| formula | symmetry | case | method | remark | ionization energy [eV] |
|---|---|---|---|---|---|
| ordered AuBr₀.₅I₀.₅ | P4₂cm, No. 101 | 2D sheet, number of layers: 4 | DFT (LDA) | doubtful | 3.7 |